Q: What does r2SCAN meta-GGA give for Ge$_{Al}$ in AlCo$_{4}$La (space group P$\bar{6}$m2, hexagonal) (on 1 of 6 sublattice sites)?
A: The N(E) within ~0.4 eV of E$_{F}$ is 0.908 states/eV per atom, the spin polarization near the Fermi level is -52.42 %, the total spin magnetic moment of the cell is 31.89 Bohr magnetons and the maximum local spin moment is 1.844 Bohr magnetons.

Task: estimate the r2SCAN meta-GGA result for BaCuGe$_{3}$ (space group I4mm, tetragonal).
Answer: lattice constant a 4.553 Å, c-axis length 10.22 Å, calculated density 6.563 g/cm^3, mean NN distance 2.710 Å and shortest interatomic contact 2.523 Å

Q: What does TASK give for S$_{2}$Se$_{2}$VZr (space group P2/m, monoclinic)?
A: The net magnetic moment μ is 0.2 Bohr magnetons per atom.

Q: What does r2SCAN meta-GGA give for neutral N$_{i}$ in In$_{2}$Mg$_{9}$Sn (space group P4/mmm, tetragonal) (24-atom simulation cell, with respect to the elemental phases) (remark: doubtful)?
A: The formation energy is -2.0 eV.

Q: What does HSE06 hybrid DFT give for Pb$_{Ge}$ in copper germanium telluride (space group Cc, monoclinic) (on 1 of 6 sublattice sites)?
A: The energy of substitution is 0.2 eV.

Q: What does DFT-LDA give for the (11$\bar{2}$0) surface plane of manganese selenide (space group P6$_{3}$/mmc, hexagonal) (t$_{film}$ = 9.4 Å) (remark: not the ground state)?
A: The net magnetic moment μ is 1.8 Bohr magnetons per atom.

Q: What does r2SCAN meta-GGA give for As$_{2}$HfSb$_{2}$Zr$_{3}$ (space group P3m1, trigonal)?
A: The lattice constant a is 3.928 Å and the c-axis length is 13.30 Å.

Task: estimate the AK13 result for ordered Al$_{0.75}$Ga$_{0.25}$O (space group C2, monoclinic).
Answer: m$_{h}$* (harmonic average over directions) 1.128 m_e

Q: What does DFT-LDA give for Hf$_{4}$S$_{4}$SeTe$_{3}$ (space group P3m1, trigonal)?
A: The N(E) within ~0.4 eV of E$_{F}$ is 0.266 states/eV per atom.

Task: estimate the HSE06 hybrid DFT result for the (0 1 0) surface plane of AgCdInSe$_{3}$ (space group Cm, monoclinic) (t$_{film}$ = 6.4 Å).
Answer: calculated lowest direct band-gap energy E$_{dir}$ 1.964 eV

Q: What does DFT (PBEsol) give for P$_{O}$ (site 3 of 4) in ordered Mg$_{0.25}$Zn$_{0.75}$O (space group Pmc2$_{1}$, orthorhombic) (on 1 of 16 sublattice sites)?
A: The calculated occupied-unoccupied gap is 0.000 eV.

Task: estimate the N12 result for Na$_{Ge}$ in stannite copper cadmium germanium selenide (on 1 of 4 sublattice sites).
Answer: energy of substitution 1.3 eV